DFT results

[RPBE//rev-vdW-DF2] RuCl4 on Ru/Si-terminated RuSi(110) (CsCl type) with 6.2 Cl/nm² precoverage, 0.97 nm² cell (remark: the same calculation in rev-vdW-DF2 missed its lab check on clean surfaces; the surface itself rearranges; the layer rearranges into a higher form than its reference, and a lower one may exist; an adsorbed state may be short-lived; the search may have missed a lower arrangement of the layer): adsorption energy ΔE_ads (exothermic negative) = 0.84 eV, ΔΔE_ads vs. clean surface (positive = weaker binding) = 3.18 eV
[RPBE//rev-vdW-DF2] (CH3)3CNH2 adsorbed on Ru(0001) already carrying 4.9 C2H5 adsorbates per square nanometre, 1.02 nm² cell (remark: the same calculation in rev-vdW-DF2 missed its lab check on clean surfaces; the layer rearranges into a higher form than its reference, and a lower one may exist; the layer has a lower arrangement that the search missed; the search may have missed a lower arrangement of the layer): adsorption energy ΔE_ads (exothermic negative) = 1.19 eV, ΔΔE_ads vs. clean surface (positive = weaker binding) = 1.50 eV
[HSE06-D3//r²SCAN+rVV10] NO on Cl-terminated Si(111), all top-layer Si dangling bonds capped by Cl, coverage 0.87 per nm², intact (remark: not checked against measurements; the gap nearly closes, so it's sensitive to the cell and method; at best metastable, as a reacted form is lower in r2SCAN+rVV10): adsorbate binding energy Eb (more negative = stronger binding) = -0.09 eV
[RPBE//rev-vdW-DF2] TiBr4 adsorbed on Al-terminated γ-TiAl(110) precovered with 17.5 Al per nm², 1.37 nm² cell (remark: the same calculation in rev-vdW-DF2 missed its lab check on clean surfaces): adsorption energy ΔE_ads (exothermic negative) = -0.38 eV, ΔΔE_ads vs. clean surface (positive = weaker binding) = 0.80 eV
[optB88-vdW//rev-vdW-DF2] HMe-amd adsorbed on Al-terminated NiAl(100), HMe-amd: N,N'-dimethylacetamidine (remark: the same calculation in rev-vdW-DF2 missed its lab check): adsorption energy ΔE_ads (exothermic negative) = -3.29 eV, formation energy E_f with respect to gaseous CH4, NH3 and H2 = 1.20 eV
[r²SCAN+rVV10//rev-vdW-DF2] SiH3Cl on the Si-terminated CoSi2(111) surface bearing 0.7 1,4-diisopropyl-1,4-diazabutadiene ligands per nm², 1.49 nm² cell, iPr-dad: 1,4-diisopropyl-1,4-diazabutadiene (remark: the same calculation in rev-vdW-DF2 missed its lab check on clean surfaces): adsorption energy ΔE_ads (exothermic negative) = -0.39 eV
[optB88-vdW//rev-vdW-DF2] MoOBr on Mo3Si(110) with Si termination and an O precoverage of 8.9 per nm², 1.35 nm² cell (remark: the same calculation in rev-vdW-DF2 missed its lab check on clean surfaces; the surface itself rearranges; the layer has a lower arrangement that the search missed): adsorption energy ΔE_ads (exothermic negative) = -4.90 eV
[RPBE-D3//r²SCAN+rVV10] SrO-terminated tetragonal SrTiO3(001), hydroxylated with 3.3 two-Sr-bridging OH and 3.3 lattice OH per nm², with HBr adsorbed, coverage 0.83 per nm², intact (remark: not checked against measurements; the real surface's reconstruction is left out; the surface is metastable, as it has a lower form; at best metastable, as a reacted form is lower in r2SCAN+rVV10): adsorbate binding energy Eb (more negative = stronger binding) = -0.29 eV
[rev-vdW-DF2] Cl_ad on the Si-terminated NbSi2(10-12) slab already carrying 11.7 F adatoms per nm², 1.53 nm² cell (remark: this method missed its lab check on clean surfaces; the surface itself rearranges; the layer rearranges into a lower form than its reference; the layer has a lower arrangement that the search missed; may include a further rebuilding of the surface): adsorption energy ΔE_ads (exothermic negative) = -3.75 eV
[RPBE//rev-vdW-DF2] SiF3N(CH3)2(ads) on the mixed Ni–Si termination of NiSi(010) (unit cell edges b < a < c) (remark: the same calculation in rev-vdW-DF2 missed its lab check): adsorption energy ΔE_ads (exothermic negative) = 0.64 eV, formation energy w.r.t. CH4(g), NH3(g), SiH4(g), HF(g) and H2(g) = -1.01 eV
[HSE06-D3//r²SCAN+rVV10] CoCp(CO)2 adsorbed on bare MgO(100), coverage 0.71 per nm², intact (remark: not checked against measurements): adsorbate binding energy Eb (more negative = stronger binding) = -0.95 eV
[r²SCAN+rVV10//rev-vdW-DF2] MoO2F2 adsorbed on Mo(110) precovered with 10.7 O per nm², 1.12 nm² cell (remark: the same calculation in rev-vdW-DF2 missed its lab check on clean surfaces; the layer rearranges into a higher form than its reference, and a lower one may exist; the layer has a lower arrangement that the search missed): adsorption energy ΔE_ads (exothermic negative) = -2.95 eV
[optB88-vdW//rev-vdW-DF2] MoOBr3(ads) on Mo5Si3(110) with Si termination (remark: the same calculation in rev-vdW-DF2 missed its lab check): adsorption energy ΔE_ads (exothermic negative) = -3.55 eV, formation energy ΔEf with respect to solid molybdenum and gaseous HBr, H2O and H2 = -4.57 eV
[rev-vdW-DF2//r²SCAN+rVV10] MoOCl4 adsorbate on a bare m-ZrO2(-111) slab, coverage 0.75 per nm², intact (remark: not checked against measurements; partly dissociated, with a bond stretched by over 18%): adsorbate binding energy Eb (more negative = stronger binding) = -2.61 eV
[optB88-vdW//rev-vdW-DF2] Ir(CH2CHCH2)(CO)3 adsorbed on Ir(211) with an H precoverage of 5.5 nm⁻², 1.82 nm² cell (remark: the same calculation in rev-vdW-DF2 missed its lab check on clean surfaces; an adsorbed state may be short-lived; it may split as it lands): adsorption energy ΔE_ads (exothermic negative) = -3.00 eV, ΔΔE_ads vs. clean surface (positive = weaker binding) = 0.84 eV
[rev-vdW-DF2] Ti(CH3CH(CH3)O)4 adsorbed on Si-terminated C54-TiSi2(111) precovered with 4.4 I per nm², 1.82 nm² cell (remark: this method missed its lab check on clean surfaces): adsorption energy ΔE_ads (exothermic negative) = -0.76 eV
[rev-vdW-DF2//r²SCAN+rVV10] MgCp2 adsorbed on bare wurtzite ZnO(10-10), coverage 0.75 per nm², intact (remark: not checked against measurements; partly dissociated, with a bond stretched by over 18%): adsorbate binding energy Eb (more negative = stronger binding) = -2.87 eV
[r²SCAN+rVV10] C2H6 on the bare tantalum (110) surface, coverage 0.81 per nm², intact (remark: this method missed its lab check): adsorbate binding energy Eb (more negative = stronger binding) = -0.25 eV
[HSE06-D3//r²SCAN+rVV10] SiH2(NHtBu)2 adsorbed on bare β-Si3N4(0001), coverage 0.67 per nm², intact (remark: not checked against measurements; partly dissociated, with a bond stretched by over 18%; the surface is metastable, as it has a lower form; at best metastable, as a reacted form is lower in r2SCAN+rVV10): adsorbate binding energy Eb (more negative = stronger binding) = -6.07 eV
[ωB97M-V//r²SCAN+rVV10] Zr(NMe2)4 adsorbed on a free monolayer of WS2, coverage 0.72 per nm², intact (remark: not checked against measurements): adsorbate binding energy Eb (more negative = stronger binding) = -0.94 eV
[r²SCAN+rVV10//rev-vdW-DF2] H2 adsorbed on Rh(211) precovered with 2.2 (EtCp) per nm², 1.78 nm² cell (remark: the same calculation in rev-vdW-DF2 missed its lab check on clean surfaces; it may split as it lands; the search may have missed a lower arrangement of the layer; the slab's lower magnetic state isn't used): adsorption energy ΔE_ads (exothermic negative) = -0.12 eV
[r²SCAN+rVV10//rev-vdW-DF2] AlH(CH3)2 adsorbed on Al-terminated Al3Ti(110) precovered with 10.0 Cl per nm², 1.4 nm² cell (remark: the same calculation in rev-vdW-DF2 missed its lab check on clean surfaces; the surface itself rearranges; an adsorbed state may be short-lived; the layer has a lower arrangement that the search missed; may include a further rebuilding of the surface): adsorption energy ΔE_ads (exothermic negative) = -1.43 eV
[r²SCAN+rVV10//rev-vdW-DF2] Al(C2H5)3 adsorbate on the Al termination of Al3Ta(110) with an existing C2H5 adlayer (5.0 C2H5 nm⁻²), 1.4 nm² cell (remark: the same calculation in rev-vdW-DF2 missed its lab check on clean surfaces; it may split as it lands): adsorption energy ΔE_ads (exothermic negative) = -0.59 eV
[ωB97M-V//r²SCAN+rVV10] WCl5 adsorbed on the clean AlN(10-10) surface, coverage 1.08 per nm², intact (remark: not checked against measurements; at best metastable, as a reacted form is lower in r2SCAN+rVV10): adsorbate binding energy Eb (more negative = stronger binding) = -5.87 eV
[RPBE-D3//r²SCAN+rVV10] Ti(NMe2)4 adsorbed on bare Cu2O(111), coverage 0.81 per nm², intact (remark: not checked against measurements; partly dissociated, with a bond stretched by over 18%): adsorbate binding energy Eb (more negative = stronger binding) = -3.55 eV
[HSE06-D3//r²SCAN+rVV10] acetic acid adsorbed on fluorinated bixbyite In2O3(111), with 10.1 F per nm², coverage 0.56 per nm², intact (remark: not checked against measurements; one of several forms of this termination): adsorbate binding energy Eb (more negative = stronger binding) = -1.54 eV
[RPBE//rev-vdW-DF2] AlH2(Me-amd) adsorbed on Al-terminated Ni2Al3(10-11), Me-amd: N,N'-dimethylacetamidinate (remark: the same calculation in rev-vdW-DF2 missed its lab check): adsorption energy ΔE_ads (exothermic negative) = -1.24 eV, formation energy ΔEf with respect to solid aluminum and gaseous CH4, NH3 and H2 = 3.75 eV
[ωB97M-V//r²SCAN+rVV10] WCl5 adsorbed on bare bixbyite Y2O3(111), coverage 0.52 per nm², intact (remark: not checked against measurements): adsorbate binding energy Eb (more negative = stronger binding) = -4.60 eV
[HSE06-D3//r²SCAN+rVV10] SiMe3(NHSiMe3) adsorbed on bare GaAs(110), coverage 0.74 per nm², intact (remark: the same calculation in r2SCAN+rVV10 missed its lab check): adsorbate binding energy Eb (more negative = stronger binding) = -1.16 eV
[r²SCAN+rVV10] SiHCl3 adsorbed on the clean InP(110) surface, coverage 0.68 per nm², intact (remark: this method missed its lab check; at best metastable, as a reacted form is lower in r2SCAN+rVV10): adsorbate binding energy Eb (more negative = stronger binding) = -0.57 eV
[rev-vdW-DF2] Si2H6 adsorbed on Si-terminated tetragonal WSi2(112) precovered with 12.9 O per nm², 1.24 nm² cell (remark: this method missed its lab check on clean surfaces; the surface itself rearranges; may include a further rebuilding of the surface): adsorption energy ΔE_ads (exothermic negative) = -0.61 eV
[rev-vdW-DF2] C2H5OH adsorbed on clean TiC(100), coverage 0.82 per nm², intact (remark: the same calculation in r2SCAN+rVV10 missed its lab check): adsorbate binding energy Eb (more negative = stronger binding) = -0.77 eV